Computed values

| Formula | Space group | Functional | Energy of formation [eV per atom] |
|---|---|---|---|
| La5Al | P-62m | r2SCAN | -0.10 |